DFT results

| compound | case | functional | remark | electron-impact ionization rate coefficient (Maxwellian electrons, kT = 2 eV) [m³/s] | electron-impact ionization rate coefficient (Maxwellian electrons, kT = 3 eV) [m³/s] | electron-impact ionization rate coefficient (Maxwellian electrons, kT = 5 eV) [m³/s] | electron-impact ionization rate coefficient (Maxwellian electrons, kT = 10 eV) [m³/s] |
|---|---|---|---|---|---|---|---|
| gaseous CoMe | name: methylcobalt | binary-encounter-Bethe (BEB) theory on Hartree-Fock orbitals with an ωB97M-V threshold | not checked against measurements; Hartree-Fock's electronic state may differ from DFT's | 5.4e-16 | 2.9e-15 | 1.3e-14 | 5.4e-14 |